Simulation summary

1. amorphous InGaZnO4, O atom (bonded to 3 In and 1 Ga at 2.03 to 2.50 Å), defect-free, quenched sample 4: r²SCAN with semicore states (remark: such values missed their lab check; a learned potential made the glass) ¹⁷O C_Q 5.11 MHz